Computed values

a Be₂(BO₃)F(0001) slab [#167] (terminated by a half layer of F over Be) was studied in r²SCAN, where its outward displacement of the outermost F atoms relative to the slab centre equals -0.01 angstrom.